Calculated properties

MgGeP2 (I-42d) was studied in DFT-HSE06, where its theoretical E_g^dir equals 2.07 eV and its theoretical band-gap energy (incl. SOC) equals 2.07 eV. In experiments on MgGeP2 (sphalerite, F-43m), the band gap is 2.0 eV.
Within r2SCAN+D4, C6H10S (C2/c) is found to have a theoretical E_g^dir of 3.91 eV.
Within DFT-HSE06, Y6MgSi2S14 (P3) is found to have a theoretical E_g^dir of 3.17 eV. Experimentally, Y6MgSi2S14 (hexagonal, P63) has a band gap of 2.26 eV.
Within r2SCANh, monoclinic divanadium trioxide is found to have a theoretical E_g^dir of 1.51 eV, a ρ_calc of 4.97 g/cc and an E_compound − E_competing phases of -54 meV atom⁻¹. In the lab, V2O3 (C2/c) shows an optical gap of 0.66 eV (monoclinic, low-temperature insulating phase). In the lab, V2O3 (R-3c) shows a density of 4.87 g/cm³ (293 K).
Within DFT-HSE06, Sr2Mg3H10 (strontium magnesium hydride) (C2/m) is found to have a theoretical E_g^dir of 4.16 eV.
Within DFT-HSE06, Cd2SbAs2Cl (C2/c) is found to have a theoretical E_g^dir of 2.06 eV.
AgAlSeS (Cc) was studied in DFT-HSE06, where its theoretical E_g^dir equals 2.69 eV and its theoretical band-gap energy (incl. SOC) equals 2.67 eV.
Within r2SCAN+U, BaNi3V2O8(OH)2 (R-3m) is found to have a theoretical E_g^dir of 2.75 eV.